RPA@r2SCAN gives tetragonal Sc2Hf2CoIrCu2 (P-4m2) (remark: doubtful: it includes the strain energy of another functional's geometry) an alloy formation enthalpy from the F-43m parent compounds ScHfIrCu and ScHfCoCu of 2.933 meV per atom.